Calculated properties

Q: What does r2SCAN+rVV10 give for polar orthorhombic (Pca21) ZrO2 with Mg on 3.12% of the cation sites and compensating vacancies on 1.56% of the O sites ((111) film at -3% biaxial strain, one quasi-random Zr31MgO63 cell, lowest unconstrained path found for polarization reversal in 32 formula units) (remark: not checked against measurements; the path passes a structure below both polar states)?
A: The energy barrier to polarisation reversal, ΔE_b is 18.9 meV per formula unit.

Q: What does DFT-PBEsol give for wurtzite ZnO with Mg on 16.7% of the cation sites ((0001) film at +1% biaxial strain, one quasi-random Zn40Mg8O48 cell, uniform polarization reversal through the layered hexagonal structure) (remark: not checked against measurements)?
A: The energy barrier to polarisation reversal, ΔE_b is 173.6 meV per formula unit and the energy of the switched state relative to the initial state, with the dopant sites unchanged is -0.1 meV per formula unit.

Task: estimate the DFT (LDA) result for wurtzite AlN alloyed with In at 16.7% of the cation sites ((0001) film, -2% biaxial strain, one Al40In8N48 SQS, lowest-barrier unconstrained switching path found, 48 f.u.) (remark: not checked against measurements).
Answer: energy barrier to polarisation reversal, ΔE_b 109.5 meV per formula unit

Q: What does DFT-PBEsol give for Hf0.75Zr0.25O2 in the polar orthorhombic phase (space group Pca2_1, No. 29) with uncompensated V_O on 3.12% of O sites (no applied stress, one quasirandom Hf24Zr8O62 supercell, single-domain homogeneous reversal by way of the T phase (P4_2/nmc)) (remark: not checked against measurements; the band's highest image may be no saddle)?
A: The energy barrier to polarisation reversal, ΔE_b is 66.8 meV per formula unit.

Task: estimate the DFT-r2SCAN result for polar orthorhombic (Pca21) ZrO2 with In on 6.25% of the cation sites and compensating vacancies on 1.56% of the O sites (stress-free, one SQS (Zr30In2O63), homogeneous switching, polar layers become spacers and spacers become polar) (remark: not checked against measurements).
Answer: energy barrier to polarisation reversal, ΔE_b 34.8 meV per formula unit, energy of the switched state relative to the initial state, with the dopant sites unchanged 9.3 meV per formula unit and P_s = ΔP/2 along the c axis 47.7 μC cm⁻²

Q: What does HSE06 on r2SCAN+rVV10 geometries give for Ti-doped polar orthorhombic Hf0.5Zr0.5O2 (Pca2₁) with Ti on 6.25% of cation sites ((111) epitaxial film, biaxial strain of -2%, alloy modelled by one Hf15Zr15Ti2O64 SQS, spatially uniform switching by oxygen transit through the metal planes, via Pbcm) (remark: not checked against measurements)?
A: The energy barrier to polarisation reversal, ΔE_b is 144.6 meV per formula unit.

Task: estimate the HSE06 on r2SCAN+rVV10 geometries result for polar orthorhombic (Pca21) ZrO2 with Y on 6.25% of the cation sites and compensating vacancies on 1.56% of the O sites ((001) epitaxial film, biaxial strain of -3%, alloy modelled by one Zr30Y2O63 SQS, spatially uniform switching by oxygen transit through the metal planes, via Pbcm) (remark: not checked against measurements).
Answer: energy barrier to polarisation reversal, ΔE_b 127.9 meV per formula unit

Task: estimate the r2SCAN+rVV10 result for orthorhombic Pca2_1 Hf0.5Zr0.5O2:Ca (3.12% of cation sites) with compensating vacancies on 1.56% and additional uncompensated vacancies on 1.56% of the O sites (stress-free, one SQS (Zr16Hf15CaO62), homogeneous switching, polar layers become spacers and spacers become polar) (remark: not checked against measurements).
Answer: energy barrier to polarisation reversal, ΔE_b 52.4 meV per formula unit, energy of the switched state relative to the initial state, with the dopant sites unchanged 22.5 meV per formula unit and P_s = ΔP/2 along the c axis 48.4 μC cm⁻²

Q: What does DFT (LDA) give for wurtzite Al0.67Sc0.33N with In on 4.17% of the cation sites (stress-free, one quasi-random Al30Sc16In2N48 cell, uniform polarization reversal through the layered hexagonal structure) (remark: not checked against measurements)?
A: The energy barrier to polarisation reversal, ΔE_b is 59.2 meV per formula unit, the energy of the switched state relative to the initial state, with the dopant sites unchanged is 3.4 meV per formula unit and the P_s = ΔP/2 along the c axis is 109.3 μC cm⁻².

Q: What does DFT (LDA) give for wurtzite GaN with Y on 16.7% of the cation sites ((0001) film at +3% biaxial strain, one quasi-random Ga40Y8N48 cell, uniform polarization reversal through the layered hexagonal structure) (remark: not checked against measurements)?
A: The energy barrier to polarisation reversal, ΔE_b is 310.3 meV per formula unit and the energy of the switched state relative to the initial state, with the dopant sites unchanged is 0.3 meV per formula unit.

Task: estimate the DFT-PBEsol result for wurtzite Al0.67Sc0.33N alloyed with B at 16.7% of the cation sites (biaxially strained (+1%) (0001) film, single Al24Sc16B8N48 SQS, coherent polarization reversal through the layered hexagonal phase) (remark: not checked against measurements).
Answer: energy barrier to polarisation reversal, ΔE_b 181.5 meV per formula unit and energy of the switched state relative to the initial state, with the dopant sites unchanged 55.7 meV per formula unit

Q: What does HSE06 on r2SCAN+rVV10 geometries give for Al,F-codoped polar orthorhombic HfO2 (Pca2₁) with Al on 12.5% of cation sites and F on 6.25% of anion sites (stress-free, one Hf28Al4O60F4 SQS, homogeneous ferroelectric reversal, oxygen shifting across the cation planes via the Pbcm phase) (remark: not checked against measurements; a more distorted form of the stress-free polar phase is lower)?
A: The energy barrier to polarisation reversal, ΔE_b is 185.2 meV per formula unit.

Q: What does DFT (LDA) give for polar orthorhombic (Pca21) ZrO2 with Co on 6.25% of the cation sites and compensating vacancies on 3.12% of the O sites (stress-free, one quasi-random Zr30Co2O62 cell, uniform polarization reversal with the polar and spacer layers swapping roles) (remark: not checked against measurements)?
A: The energy barrier to polarisation reversal, ΔE_b is 43.8 meV per formula unit, the energy of the switched state relative to the initial state, with the dopant sites unchanged is 41.2 meV per formula unit and the P_s = ΔP/2 along the c axis is 47.4 μC cm⁻².

Task: estimate the DFT (LDA) result for polar orthorhombic (Pca21) ZrO2 with Be on 3.12% of the cation sites and compensating vacancies on 1.56% of the O sites (no applied stress, one quasirandom Zr31BeO63 supercell, single-domain homogeneous reversal by way of the T phase (P4_2/nmc)) (remark: not checked against measurements).
Answer: energy barrier to polarisation reversal, ΔE_b 19.0 meV per formula unit, energy of the switched state relative to the initial state, with the dopant sites unchanged 3.8 meV per formula unit and P_s = ΔP/2 along the c axis 51.6 μC cm⁻²

Q: What does HSE06 on r2SCAN+rVV10 geometries give for polar orthorhombic (Pca21) HfO2 with Sm on 6.25% of the cation sites and compensating vacancies on 1.56% of the O sites (stress-free, one Hf30Sm2O63 SQS, homogeneous ferroelectric reversal, oxygen shifting across the cation planes via the Pbcm phase) (remark: not checked against measurements)?
A: The energy barrier to polarisation reversal, ΔE_b is 184.9 meV per formula unit.

Task: estimate the DFT-r2SCAN result for polar orthorhombic (Pca21) Hf0.5Zr0.5O2 with Y on 6.25% of the cation sites and compensating vacancies on 1.56% of the O sites ((111) epitaxial film, biaxial strain of +2%, alloy modelled by one Hf15Zr15Y2O63 SQS, spatially uniform switching via a tetragonal structure) (remark: not checked against measurements).
Answer: energy barrier to polarisation reversal, ΔE_b 31.4 meV per formula unit, energy of the switched state relative to the initial state, with the dopant sites unchanged 10.5 meV per formula unit and P_s = ΔP/2 along the c axis 41.0 μC cm⁻²